Computed values

| compound | space group | system | theory | remark | result |
|---|---|---|---|---|---|
| L12 Co₃Ta | Pm3̄m, cubic | - | r2SCAN | without LO-TO splitting | ω_max(Γ) 278 cm-1 |
| C₂CdSnTi₄ | P6̄m2, hexagonal | - | r2SCAN | - | calculated band-gap energy 0.00 eV |
| Hf4CuZnN2 | P-6m2 | - | PET-MAD-S 1.6 (machine-learned potential) | - | bulk modulus K 141 GPa |
| RbAgCdTe2 | I-4m2 | - | PBEsol | - | Debye characteristic temperature from elastic data 124.0 K |
| Ge₃SnTe₄ | Pm3̄m, cubic | - | PBEsol | - | frequency of the highest optical mode at Γ in the computed cell 127.7 cm-1 |
| C₃N₆Sn₂Zn | C2/m, monoclinic | at 16 GPa | PET-MAD-S 1.6 (machine-learned potential) | - | average volume per atom 11.5 Å³/atom |
| AgBa₂Li₃Y₂ | I4mm, tetragonal | - | SevenNet-l3i5 (machine-learned potential) | doubtful: it relaxed to a cell whose proportions differ from the given one's by over 8% | Hill shear modulus 6.53 GPa; Young's modulus (Voigt–Reuss–Hill average) 17.73 GPa; frequency of the highest optical mode at Γ in the computed cell 278.5 cm-1; ΔH_mix relative to BaYAg₂ (P4/mmm) and BaYLi₂ (P4/mmm) -13.63 meV/atom; Poisson's ratio (Voigt–Reuss–Hill average) 0.358; longitudinal sound velocity vl (polycrystalline) 2.815 km/s |
| C₂Hf₃N₂Ti | Cmmm, orthorhombic | - | mBEEF | - | average DOS within approximately ±0.2 eV of the Fermi level 0.270 states/eV per atom |